Computed values

When the gas-phase ion-pair formation e⁻ + TiEtCl2 → TiEtCl⁺ + Cl⁻ + e⁻ is calculated with PBE0-D3(BJ)//ωB97X-D3(BJ) (remark: not checked against measurements), the thermochemical threshold energy at 0 K is 8.06 eV.
When substitutional C in diamond cubic Si [#227] (uncharged defects at 1E20/cm3, 300 K, relaxation-time approx.) is calculated with HSE06 (partly with r²SCAN force constants) + T-matrix and Boltzmann transport (remark: the same calculation in r2SCAN missed its lab check), the phonon frequency (below which 50% of the heat is carried) is 1.9 THz and the phonon mean free path (below which 50% of the heat is carried) is 1300 nm.
When the gas-phase reaction IrF3 + H2 → IrHF2 + HF is calculated with transition-state theory on CCSD(T)//PBE0-D3(BJ) (remark: not checked against measurements; the program warned about an electronic state; a large T1 diagnostic; oxidative addition wasn't searched), the log10 of the rate per molecule in s⁻¹ under 100 Pa of the co-reactant (200 °C) is 2.0, the log10 of the rate per molecule in s⁻¹ under 100 Pa of the co-reactant (300 °C) is 2.4 and the log10 of the rate per molecule in s⁻¹ under 100 Pa of the co-reactant (400 °C) is 2.6.
We ran PBE0-D3(BJ)//ωB97X-D3(BJ) on the abstraction reaction PtCl2(CO)2 + H → PtCl(CO)2 + HCl in the gas phase (remark: the same calculation in ωB97M-V missed its lab check on activation energies; strong spin-orbit coupling is left out) and found that its activation enthalpy at 298 K (from separated reactants, doublet path) is -48.0 kJ/mol.